- tetragonal CaRbH2F (P4/mmm): HSE06 hybrid DFT computed band gap 4.24 eV
- Dy2MgSi2 (P4/mbm): r2SCAN meta-GGA mean Bader charge (Dy) 1.38 e, mean Bader charge (Mg) 1.04 e, mean Bader charge (Si) -1.90 e
- cubic Ga12PdSc4 (Im-3m): r2SCAN meta-GGA mean Bader basin volume (Sc) 11.8 Å³, mean Bader basin volume (Pd) 19.9 Å³, mean Bader basin volume (Ga) 18.5 Å³
- tetragonal Ga5CuMg4 (I4): r2SCAN meta-GGA permittivity at 633 nm (ε1) -7.5, permittivity at 633 nm (ε2) 40